r²SCAN shifted to the HSE06 gap predicts that ordered Hg0.5Zn0.5O [Pna21, #33] has a refractive index n along [100] at λ = 589 nm of 2.02, a refractive index along the b axis at 589 nm of 2.37 and an index of refraction for c-polarized light (589 nm) of 2.01. r²SCAN+rVV10 shifted to the HSE06 gap gives C24H32N10NiO10 [P-1, #2] an index of refraction at 589 nm for light polarized 22° from the c-axis of 1.51, an index of refraction at 35° to the a-axis for a wavelength of 589 nm of 1.86 and an index of refraction at 589 nm along a principal axis tilted 9° from b of 2.01. r²SCAN+rVV10 shifted to the HSE06 gap predicts that CdGaSbSe [R3m, #160] has an ordinary-ray index of refraction at a wavelength of 589 nm of 3.44 and an index of refraction for c-polarized light (589 nm) of 3.42. r²SCAN shifted to the HSE06 gap gives ScAmO3 [Pnma, #62] a refractive index n along [100] at λ = 589 nm of 2.19, a refractive index along the b axis at 589 nm of 2.30 and an index of refraction for c-polarized light (589 nm) of 2.23.